| formula | symmetry | theory | θCW [K] |
|---|---|---|---|
| orthorhombic CuEuS3Sc | Cmcm | r²SCAN+U | 16 |